Simulation summary

crystal; space group; method; formation energy from the elements [eV/atom]
Ca2TaVO6; P21/c; HSE06 hybrid DFT; -3.09